First-principles data

Sr4GeN4 (P2_1/c, monoclinic) by DFT (r2SCAN) → calculated VBM–CBM gap 1.22 eV
In10IrS10 (Pbam, orthorhombic) by hybrid DFT (HSE06) → calculated VBM–CBM gap 0.00 eV
La3Au4Ge2 (C2/m, monoclinic) by DFT (r2SCAN) → calculated VBM–CBM gap 0.00 eV
CuCo5Se8 (F-43m, cubic) by DFT (r2SCAN) → calculated VBM–CBM gap 0.00 eV
TiCu5Sn2 (P4/mmm, tetragonal) by DFT (r2SCAN) → calculated VBM–CBM gap 0.00 eV
Rb3Tl3PtO8 (R-3m, rhombohedral) by DFT (r2SCAN) → calculated VBM–CBM gap 1.34 eV
Hf6Al6N (Fd-3m, cubic) by DFT (r2SCAN) → calculated VBM–CBM gap 0.00 eV
C12H24CaCl2N6O7 (C2, monoclinic) by hybrid DFT (HSE06) → calculated VBM–CBM gap 5.80 eV
LiNdGe (P-62m, hexagonal) by DFT (r2SCAN) (remark: 4f levels left out) → calculated VBM–CBM gap 0.00 eV
Cs2Rb5O2Cl3 (I4/mmm) by hybrid DFT (HSE06) → calculated VBM–CBM gap 1.99 eV
Ag2Cr2USe6 (C2/m, monoclinic) by DFT (r2SCAN) → calculated VBM–CBM gap 0.00 eV
CaFe2O4 (Pnma, orthorhombic) by hybrid DFT (HSE06) → calculated VBM–CBM gap 2.78 eV; vs observed: band gap = 1.9 eV (p-type)
Ta2NbFe8Al (P3m1) by DFT (r2SCAN) → calculated VBM–CBM gap 0.00 eV
TlYV2O8 (I-4m2) by hybrid DFT (HSE06) → calculated VBM–CBM gap 3.13 eV
TaAsO4 (Pnna, orthorhombic) by hybrid DFT (HSE06) → calculated VBM–CBM gap 4.27 eV
Ba2MgH6 (P-3m1, trigonal) by GW (G0W0 from r2SCAN) → calculated VBM–CBM gap 4.91 eV
LiCuGeF6 (P-31c, trigonal) by hybrid DFT (HSE06) → calculated VBM–CBM gap 2.57 eV
NbCl4 (C2/m, monoclinic) by hybrid DFT (HSE06) → calculated VBM–CBM gap 2.02 eV
Rb6SiF12 (R-3) by DFT (r2SCAN) → calculated VBM–CBM gap 0.00 eV
In3PuCl6 (P2_1/c, monoclinic) by r2SCAN+U → calculated VBM–CBM gap 1.91 eV
Ga27As26N (F-43m, cubic) by hybrid DFT (HSE06) → calculated VBM–CBM gap 0.57 eV
RbK2GdTa2O8 (P-3m1, trigonal) by hybrid DFT (HSE06) → calculated VBM–CBM gap 5.80 eV
C10H11N3O (Cc, monoclinic) by hybrid DFT (HSE06) → calculated VBM–CBM gap 3.37 eV
12R-Cs2NaCrF6 by hybrid DFT (HSE06) → calculated VBM–CBM gap 5.86 eV
Rb2AsO3F (Pnma, orthorhombic) by hybrid DFT (HSE06) → calculated VBM–CBM gap 5.55 eV
PdTeO4 (C2/c, monoclinic) by hybrid DFT (HSE06) → calculated VBM–CBM gap 2.42 eV
NpTeI (Pmmn) by hybrid DFT (HSE06) → calculated VBM–CBM gap 1.87 eV
KMgScTe3 (P2_1/m, monoclinic) by r2SCAN+rVV10 → calculated VBM–CBM gap 1.43 eV
Rb2K2Sb2O5 (Cm) by hybrid DFT (HSE06) → calculated VBM–CBM gap 4.14 eV
Pd14PtAl (Amm2, orthorhombic) by DFT (r2SCAN) → calculated VBM–CBM gap 0.00 eV
CoPd2Ag (R3m) by hybrid DFT (HSE06) → calculated VBM–CBM gap 0.00 eV
AcNpN2I (P2_1/m, monoclinic) by hybrid DFT (HSE06) → calculated VBM–CBM gap 2.26 eV